Computed values

| crystal | symmetry | system | theory | remark | result |
|---|---|---|---|---|---|
| orthorhombic antipolar polymorph of ZrO₂ with Pbca symmetry | - | in-plane lattice fixed to the polar phase's (101) plane at 0% biaxial strain, most stable orientation of this phase | DFT (LDA) | not checked against measurements | energy relative to the polar Pca21 film -12.1 meV per formula unit |
| CH₃N(CH₃)CH₂C(CH₃)O* on Al-terminated NiAl(100) | - | - | rev-vdW-DF2 | this method missed its lab check | adsorption energy (negative if bound) -3.38 eV; formation energy (against CH4(g), H2O(g), NH3(g) and H2(g)) 2.05 eV |
| atomic silicon (one atom) on free-standing pristine ML 1H-WS₂ | - | - | r²SCAN+rVV10 | barely checked against measurements; a lower state that displaces an atom of the sheet isn't counted | binding energy (at its deepest site, against the free atom, positive if bound) 1.33 eV |
| InAl7N8 | Cm | Ce on Al's site, an ordered alloy, on the 2a site with 4 N neighbours at a mean 1.91 Å | DD-RSH-CAM | - | distance from the Ce atom to its nearest neighbour, N (charge +1) 2.14 Å; displacement of the Ce atom from the lattice site (charge +1) 0.05 Å; distance from the Ce atom to its nearest neighbour, N (charge 0) 2.26 Å; displacement of the Ce atom from the lattice site (charge 0) 0.04 Å |
| an O vacancy with added NH near the interface of amorphous SiO2 on β-Ga2O3(-201) | - | 1.0 Å into the β-Ga2O3 from interface 1 | HISS | one site in one model; the passivant doesn't stay bonded at the defect; includes a wider rearrangement of the stack; an unsure charge correction; the same calculation in HSE06 missed its lab check | transition level above valence band of β-Ga2O3 (+6/0) 2.18 eV |
| attack of OH⁻ on SiF₃-OGa(OH)₂(H₂O) (a cluster representing gallium silicate) that breaks the Si–O bond in water | - | explicit solvation by 3 further H2O, 1 mol dm⁻³ etchant, associative mechanism as an alternative to the lowest route found | LC-ωPBE-D3(BJ)/SMD//B3LYP-D4 | this method missed its lab check; the metal has fewer neighbors than in many solids, so may react far more easily than its film; the metal may hold too few waters; forms with a further bridge, which can be much lower, were left out | Gibbs energy barrier at 25 °C (largest rise from the reactants or any minimum reached first) 35.6 kJ/mol |
| additional O atom in a-Ru₅₀Zr₅₀ | - | in one cell, at the highest saddle of the easiest endless path, with nearby atoms Zr 2.07, Ru 2.11, Zr 2.19, Ru 2.34 Å away, without zero-point energy | PBEsol on rescaled r²SCAN geometries | not checked against measurements; for H in metallic glasses such barriers are mostly above the measured ones; a learned potential made the glass | activation energy of permeation (per atom, from triplet O2 gas) -2.69 eV; activation energy of diffusion 1.95 eV |
| N(CH3)2 adsorbed on Ru/Si-terminated CsCl-type RuSi(110) precovered with 6.2 C per nm² | - | 0.97 nm² cell | r²SCAN+rVV10//rev-vdW-DF2 | the same calculation in rev-vdW-DF2 missed its lab check on clean surfaces; the surface itself rearranges; may include a further rebuilding of the surface | formation energy (against CH4(g), NH3(g) and H2(g)) 0.60 eV; change in adsorption energy from the clean surface (positive if weaker) -1.11 eV |
| wurtzite Al₀.₇₅Y₀.₂₅N(0001) capacitor with Co(0001) electrodes under short-circuit boundary conditions | - | abrupt-interface single-domain model, film of 8 cation layers, zigzag-chain ordering of the minority cation, hcp Co coherently strained to the film | r²SCAN+rVV10 | not checked against measurements | out-of-plane zero-field polarization of the structure in the film's middle (counted from the layered hexagonal structure) 116.0 μC/cm²; electric displacement field in the film's middle 116.8 μC/cm²; out-of-plane strain in the film's middle (relative to the bulk at the same in-plane lattice) 0.1 %; mean out-of-plane polar cation-anion offset in the bulk 0.57 Å |
| the reaction cyclo[CH(SiI2)CHCHCHCH]* → cyclo[CH(SiI)CHCHCHCH]* + I* on Ni/Si-terminated NiSi(010) (axes b < a < c) | - | - | rev-vdW-DF2 | - | I-Si distance in the transition state (breaking bond) 3.40 Å; magnitude of the transition state's imaginary frequency (rigid slab) 32 cm-1; net Bader charge on the adsorbate in the transition state -1.24 e; zero-point correction to the forward barrier -0.01 eV |
| Sr on Hf's site in a stack of monoclinic HfO2(010) between Mo(110) electrodes with 5.6 more O per nm² | - | 2.9 Å from the electrode's outer plane at interface 1, at a site bonded to 7 O, 9.4×10¹³ per cm² | DFT-PBEsol | one site in one model; only its sign was checked against measurements | shift of the electron barrier (positive if the effective work function rises) 0.24 eV |
| a-HfO₂/a-In₃GaZn₂O₈ stack | - | Zn atom (bonded to 4 O at 1.86 to 2.02 Å; 2.0 Å from the defect's centre; 1.9 Å into the amorphous In3GaZn2O8 from the interface) at N on O's site with added H (charge +5; spin moment 1 μB; 1.8 Å into the amorphous In3GaZn2O8 from the interface) in a stack | PBEsol ΔSCF on HSE06 geometries | atoms' shifts narrowly missed their lab check; one small model of the interface; includes a wider rearrangement of the stack; atoms move off their sites | initial-state part of the Zn 2p shift (relative to the same atom without the defect) 1.10 eV; final-state (screening) part of the Zn 2p shift (relative to the same atom without the defect) -0.03 eV |
| α-cristobalite SiO₂(101) surface with 4.9 single silanol groups per nm² | - | band of the Si-O stretch of O bonded to Mo and Si (mixed with the Mo-O stretch of O bonded to Mo and Si; one mode per cell) at the reacting site after the step O-MoOCl3* + NH3 → O-MoOCl2(NH2)* + HCl (earlier: MoOCl4 binds at O-H and loses Cl as HCl), simulation cell of 1.6 nm² | DFT-PBEsol | such values missed their lab check in r2SCAN+rVV10; the product may have lower forms | harmonic wavenumber 999 cm-1 |
| Si | Fd-3m | Pd substituting for Si at the interstitial-type Frank partial, Burgers vector 1/3⟨111⟩, line along ⟨110⟩, fault plane (111), core structure: 5/7 ring, with every atom fourfold, one defect per 15.4 Å of line | dielectric-dependent r²SCAN hybrid on r²SCAN geometries | the same calculation in r2SCAN missed its lab check | binding energy to the dislocation (positive if they attract, charge 0) 1.75 eV |
| a bilayer of GaSe-type Ga2SeTe (Se-Ga-Ga-Te from the bottom) with its upper layer shifted 7/12 of the cell's long diagonal from AbbA AbbA stacking | - | sites lettered from the bottom, anions in capitals, AbbA BccB is at 1/3 | r²SCAN+rVV10 | not checked against measurements | energy relative to AbbA BccB stacking 12.46 meV per unit cell; interlayer spacing between the facing atomic planes 3.511 Å; electrostatic potential step (vacuum above minus below) 698.9 mV |
| Ru(PF₃)₄ + CH₄ → RuH(CH₃)(PF₃)₄ (gas phase, oxidative addition) | - | - | r²SCAN-D4//ωB97X-D3(BJ) | the same calculation in ωB97M-V missed its lab check on activation energies | activation enthalpy at 298 K (from separated reactants, singlet path) 12.2 kJ/mol |
| amorphous In-Zn oxide (In:Zn = 2:1) | - | O atom (bonded to 2 In and 2 Zn; 2.86 Å from the defect) at interstitial H (charge +1; as a hydroxyl; nearest metals In at 2.6 Å, Zn at 2.6 Å, In at 2.7 Å, In at 2.7 Å and In at 3.0 Å) | LAK on r²SCAN geometries | such values missed their lab check; a learned potential made the glass; includes a lasting rearrangement of the glass | quadrupole coupling C_Q of ¹⁷O 1.77 MHz |
| Ga3AlP4 | P-43m | interstitial K, an ordered alloy, with the pure elements as reservoirs | rev-vdW-DF2 with HSE06 band edges | a lower state may be missing; not checked against measurements | formation energy with Fermi level in mid gap 3.37 eV; most stable charge with Fermi level in mid gap 1 e |
| 4H-SiC | - | complex of fluorine replacing carbon and vanadium replacing silicon, 4H polytype, charge +1, spin 3/2, on the hexagonal site of C and the quasi-cubic site of Si, about C1 symmetry, nucleus: Si with 4 C at 1.85 to 1.89 Å, 3.08 Å from the atom with the most spin | PBEsol on HSE06 geometries | this charge is never the stable one; a state with opposed spins is lower; the ground state is unsure | net spin on the atom (in its Voronoi cell) 0.025 electrons |
| reaction of HF₂⁻(aq) with the low-k SiOCH model cluster Si(CH₃)₂(OH)-OSi(OH)₃ that cleaves the Si–O bond | - | adduct-free direct alternative to the lowest reaction path identified, at 1 M etchant with 3 more explicit waters | ωB97M-V/SMD//B3LYP-D4 | this method missed its lab check | Gibbs energy barrier at 25 °C (largest rise from the reactants or any minimum reached first) 79.0 kJ/mol |
| TiN(001)–monoclinic HfO₂(010)–TiN(001) sandwich structure | - | O atom (bonded to 3 Hf at 1.97 to 2.78 Å; 3.0 Å from the defect's centre; 4.5 Å into the monoclinic HfO2(010) from the electrode's outer plane) at interstitial O (4.1 Å into the monoclinic HfO2(010) from the electrode's outer plane) in a stack | LAK ΔSCF on r²SCAN geometries | atoms' shifts narrowly missed their lab check; one small model of the interface; the stack has a lower, rebuilt form; includes a wider rearrangement of the stack; atoms move off their sites | core-level O 1s binding-energy shift (relative to the same atom without the defect) -0.78 eV |
| the aqueous cleavage of the B-O bond of BF2-OSi(OH)3 (a cluster model of borosilicate glass) by HF with H3PO4 | - | 3 further explicit waters, etchant at 1 mol/L, its parts already together, associative path | ωB97M-V/SMD//B3LYP-D4 | this method missed its lab check; the change with temperature is unreliable; rough, as its top isn't a saddle | Gibbs energy barrier at 80 °C (largest rise from the reactants or any minimum reached first) 79.7 kJ/mol; log10 of the Eyring rate per bond in s⁻¹ (80 °C, 1 mol/L of preassociated etchant) 1.1; Gibbs energy barrier at 160 °C (largest rise from the reactants or any minimum reached first) 76.9 kJ/mol; log10 of the Eyring rate per bond in s⁻¹ (160 °C, 1 mol/L of preassociated etchant) 3.7 |
| cleavage of BH₃* into BH₂* and H* on the (111) face of iridium predosed with 2.5 Me-amd per square nanometre | - | 1.61 nm² cell, Me-amd: N,N'-dimethylacetamidinate | r²SCAN+rVV10//rev-vdW-DF2 | the same calculation in rev-vdW-DF2 missed its lab check on clean surfaces' barriers; no saddle was found on the path; the clean surface's cell may differ in width; the clean surface's value is doubtful; further bonds break past the saddle | energy of the proposed path's top less that on the clean surface, both relative to the gas 0.20 eV |
| LiAl | Fd-3m | rearranged defect that began as O on Al's site | LAK + defect scattering theory | not checked against measurements; may not be converged with the cell's size; a host atom left its site as it relaxed; probably only metastable against splitting into two defects | residual resistivity in the dilute limit 267 μΩ cm per at.% |
| a-InGaZnO₄ model prepared by cooling at 3 K/ps | - | O atom (bonded to 2 In, 1 Ga and 1 Zn; 3.57 Å from the defect) at interstitial H (charge +1; as a hydroxyl; nearest metals Ga at 2.4 Å, Zn at 2.5 Å, In at 2.6 Å, In at 3.1 Å and Zn at 3.1 Å) | DFT-r2SCAN | such values missed their lab check; a learned potential made the glass | quadrupole coupling C_Q of ¹⁷O -3.00 MHz; field-gradient asymmetry η 0.45 |
| non-crystalline GeS₂ | - | reaction Ge-S + HBr → Ge-Br + H-S of one molecule with one Ge-S bond, lowest obtained in a survey of bonds of the same type | rev-vdW-DF2 on r²SCAN+rVV10 geometries | barely checked against measurements; a learned potential made the glass; probably about 0.2 eV too low, to judge by coupled cluster on molecules; the molecule may have easier ways to react | transition-state energy (relative to the free gas and the empty glass) -0.16 eV |
| MoS₂ monolayer with S partially exchanged for F (1.4 × 10¹⁴ cm⁻²) | - | recoil ejection of MoF from the surface, outward normal recoil on the MoF moiety as a whole, bridging ligands shared with neighbours included, surface coordination 5 Mo-S/2 F-Mo, Mo 1.58 Å down from the highest atom, 1.40 nm² surface cell, 0 K | r²SCAN molecular dynamics | not checked against measurements; it probably has to squeeze past another atom; the threshold for a recoil of one of its atoms alone could be quite different | threshold recoil energy 15.3 eV; ratio of the threshold recoil energy to the frozen-atom removal energy 1.32 |
| C–SiH bond scission in cyclo[CH(SiH)CHCHCHCH]* giving (Cp)* + SiH* on Mo/Si-terminated tetragonal MoSi₂(110) | - | - | harmonic transition-state theory on rev-vdW-DF2 | this method missed its lab check on barriers | log10 of the forward rate constant in s⁻¹ (200 °C) 6.0; log10 of the forward rate constant in s⁻¹ (300 °C) 7.4; log10 of the forward rate constant in s⁻¹ (400 °C) 8.4; log10 of the backward rate constant in s⁻¹ (300 °C, per site at unit coverages) 7.6 |
| fluorinated α-Al₂O₃ (0001) surface bearing 15.3 bridging F atoms/nm² | - | recoil ejection of AlF3 from the surface, 6.572 eV recoil along the outward surface normal applied to AlF₃ as a unit, bridging ligands included, 3 Al-O and 3 F-Al surface bonds, Al 0.84 Å beneath the topmost atom, 1.37 nm² supercell, T = 0 K, single MD trajectory | r²SCAN molecular dynamics | may be off, as the trajectory didn't conserve energy well | kinetic energy of the AlF3 along the normal (at 15.09 fs) 3.94 eV; kinetic energy of the AlF3 along the normal (at 37.54 fs) 1.16 eV; kinetic energy of the AlF3 along the normal (at 79.54 fs) 0.36 eV; kinetic energy of the AlF3 along the normal (at 145.54 fs) 0.18 eV; kinetic energy of the AlF3 along the normal (at 223.53 fs) 0.17 eV |
| O dangling bond (backed by one Si) with added H near the interface of SiO2 on Si(001) under 1.5% biaxial compression | - | 5.4 Å into the a-SiO₂ from interface 1 | HISS | one site in one model; a nearby site is lower; a lower state of another sort isn't counted; a lower structure may be missing; the same calculation in HSE06 missed its lab check | passivation reaction energy (negative if exothermic) exchanging atoms with H2 molecules (Fermi level at mid-gap of Si) -2.67 eV |
| interstitial La in amorphous Y₂O₃ | - | q = +3 e, Fermi level in mid-gap, arithmetic mean over the global-minimum sites of the cells | HSE06 on r²SCAN geometries | not checked against measurements; a learned potential made the glass; the glass settled further in some cells; this method may prefer other sites | solution energy (against a free La atom) -9.77 eV |
| non-crystalline In–Ga–Zn oxide with [In]:[Ga]:[Zn] = 3:2:1 | - | Zn atom (bonded to 5 O; 3.48 Å from the defect) at an O vacancy (charge +2; the missing O was bonded to 1 In, 2 Ga and 1 Zn; nearest metals In at 2.3 Å, Ga at 2.3 Å, Ga at 2.4 Å, Zn at 2.9 Å and Ga at 3.0 Å) | LAK on r²SCAN geometries | such values missed their lab check; a learned potential made the glass; the sign means little, as η is near 1 | quadrupole coupling C_Q of ⁶⁷Zn -14.7 MHz |